Ba2Nd2Fe4O11 (Cmmm) / r2SCAN+U / mean Bader basin volume (Ba) 21.4 Å³ / mean Bader basin volume (Nd) 15.8 Å³ / mean Bader basin volume (Fe) 8.0 Å³ / mean Bader basin volume (O) 12.4 Å³
SrAl3 (P6_3/mmc) / DFT (r2SCAN) / colour CIELAB (L*) 80 / colour CIELAB (a*) 4 / colour CIELAB (b*) -2 / colour CIELAB (C*) 5
Rb2MnSe2S (P-1) / r2SCAN+rVV10 / theoretical band gap 0.4 eV
BaBiO2F (P2_1/m) / DFT (r2SCAN) / energy of formation -2.5 eV per atom